Computed values

- Nd$_{2}$As$_{3}$Se$_{2}$ (C2/m, no. 12): r2SCAN+rVV10 density 6.61 g cm⁻³, E$_{compound}$ − E$_{competing}$ phases 82 meV/atom, electronic DOS g(E$_{F}$) 0.18 per eV per atom
- Zr$_{5}$CTe$_{3}$ (Cmmm, no. 65): PBEsol volume 24 A^3/atom
- Tl$_{2}$Ir$_{2}$O$_{7}$ (P3$_{1}$21, no. 152): r2SCAN density 11.20 g cm⁻³, E$_{compound}$ − E$_{competing}$ phases 23 meV/atom, cohesive energy (E$_{coh}$) 4.38 eV/atom, electronic DOS g(E$_{F}$) 0.34 per eV per atom
- LaBiO$_{2}$Se (I4$_{1}$/amd, no. 141): r2SCAN K$_{0}$ 79 GPa
- BaRuO4 (I41/a): r2SCAN weighted surface energy γ̄ (Wulff shape) 0.46 J/m^2, dominant facet family's share of the equilibrium crystal shape (ECS) area 39 %, flatness of the minimum-surface-energy crystal shape 1.16, elongation of the Wulff shape 1, sphericity of the equilibrium crystal shape 0.93, energy of formation for a particle 5 nanometres in size -1.743 eV/atom
- Ca$_{2}$TaSbO$_{7}$ (Imma, no. 74): r2SCAN shear modulus μ 108 GPa, Young's modulus 265 GPa
- Cu3SeBr2 (Imm2), (010) surface: r2SCAN specific surface energy 0.1 J/m^2
- CrTa$_{2}$Re$_{2}$O$_{15}$ (P$\bar{1}$, no. 2): r2SCAN+rVV10 density 6.49 g cm⁻³, cohesive energy (E$_{coh}$) 6.11 eV/atom
- AgScTe$_{2}$ (P3m1, no. 156), (10$\bar{1}$0) slab: r2SCAN+rVV10 specific surface energy 0.5 J/m^2
- BaThSbS (P4/nmm, no. 129), (001) slab: r2SCAN+rVV10 E$_{vac}$ − E$_{F}$ 1.2 eV
- La$_{2}$S$_{3}$ (Ia$\bar{3}$, no. 206): HSE06 calculated E$_{gap}$ 3.4 eV [measured: La2S3 (phase not stated): band gap 2.7 eV]
- BaGeC (Cmcm): r2SCAN net spin moment 0.0 μ_B/atom